Calculated properties

LDA on r2SCAN+rVV10 geometries predicts that a free-standing (-111) film of 6 cation layers cut from monoclinic (P21/c) Hf0.5Zr0.5O2 (Hf and Zr in alternate planes, with 2 H2O taken up on each face, doped with 1 Ti for Hf per 44 Å² cell, dopants in the middle layers) (remark: not checked against measurements) has an E_sol (from rutile TiO₂, releasing m-HfO₂) of 0.345 eV per Ti.